Simulation summary

Q: What does HSE give for monoclinic Tl5RhO4 (C2/m, #12)?
A: The computed band-gap energy is 0.00 eV.

Task: estimate the HSE result for orthorhombic SrAgPuS3 (Cmcm, #63).
Answer: computed band-gap energy 1.81 eV

Q: What does HSE give for orthorhombic Ba2LaInS5 (Cmc21, #36)?
A: The computed band-gap energy is 2.54 eV.

Q: What does r²SCAN give for hexagonal Ba3Ru(CN)3 (P63/m, #176)?
A: The computed band-gap energy is 0.00 eV.

Task: estimate the r²SCAN result for orthorhombic Ba2RuN3 (Cmce, #64).
Answer: computed band-gap energy 0.00 eV

Q: What does HSE give for tetragonal FrPrSe4 (P4/nbm, #125) (remark: 4f levels left out)?
A: The computed band-gap energy is 1.38 eV.

Task: estimate the HSE result for hexagonal Hf3GeN2 (P63/mmc, #194).
Answer: computed band-gap energy 0.00 eV

Q: What does HSE give for monoclinic CsZnPS4 (P21/m, #11)?
A: The computed band-gap energy is 3.41 eV.

Q: What does HSE give for Cu2MgO4 (R3m)?
A: The computed band-gap energy is 0.89 eV.

Task: estimate the HSE result for orthorhombic SrLa3VO8 (Cmcm, #63).
Answer: computed band-gap energy 4.06 eV

Task: estimate the r2SCAN+rVV10 result for Rb2NaAlP2 (Ibam).
Answer: computed band-gap energy 1.98 eV

Task: estimate the HSE result for RbMnFeCl5 (C2/c).
Answer: computed band-gap energy 3.59 eV

Task: estimate the HSE result for trigonal Co2Ga2Sn (P-3m1, #164).
Answer: computed band-gap energy 0.00 eV

Q: What does HSE give for trigonal LaAlIrO6 (P-31c, #163)?
A: The computed band-gap energy is 1.85 eV.

Q: What does r2SCAN+rVV10 give for Ba4Fe3Se10 (P21/c)?
A: The computed band-gap energy is 0.53 eV.

Q: What does HSE give for trigonal BaTaSbO6 (P-31c, #163)?
A: The computed band-gap energy is 4.62 eV.

Q: What does HSE give for monoclinic Na3Cd2PtO6 (C2/m, #12)?
A: The computed band-gap energy is 0.00 eV.

Q: What does HSE give for orthorhombic Ba2MgSb2 (Cmc21, #36)?
A: The computed band-gap energy is 1.20 eV.

Q: What does HSE give for tetragonal AuInTe2 (P-4m2, #115)?
A: The computed band-gap energy is 0.00 eV.

Q: What does r2SCAN+rVV10 give for monoclinic C10H18Cl2N2O4Zn (C2/c, #15)?
A: The computed band-gap energy is 5.49 eV.

Q: What does r²SCAN give for trigonal ordered ScPd2Ga0.5Al0.5 (P-3m1, #164)?
A: The computed band-gap energy is 0.00 eV.

Q: What does HSE give for Hf2RhIrBi2 (Pm)?
A: The computed band-gap energy is 0.40 eV.

Q: What does HSE give for monoclinic SrP7 (P21/c, #14)?
A: The computed band-gap energy is 1.70 eV.

Q: What does HSE give for Na4BiInO6 (C2)?
A: The computed band-gap energy is 3.02 eV.

Q: What does HSE give for monoclinic CePuCl5 (P21/m, #11)?
A: The computed band-gap energy is 0.78 eV.

Q: What does r²SCAN give for cubic Zr3Co6Ge2 (Im-3m, #229)?
A: The computed band-gap energy is 0.00 eV.

Q: What does r²SCAN give for SrMgZn (P-62m)?
A: The computed band-gap energy is 0.00 eV.

Q: What does r²SCAN give for AuRhO2 (P63/mmc)?
A: The computed band-gap energy is 0.72 eV.

Task: estimate the r²SCAN result for tetragonal CePuMn2As2O2 (P4mm, #99).
Answer: computed band-gap energy 0.00 eV

Task: estimate the HSE result for Rb2TaNiS4 (Fddd).
Answer: computed band-gap energy 2.56 eV

Task: estimate the HSE result for monoclinic CsRb5Cl6 (C2/m, #12).
Answer: computed band-gap energy 6.32 eV

Q: What does r²SCAN give for tetragonal Mg3Au4Al (P4/mmm, #123)?
A: The computed band-gap energy is 0.00 eV.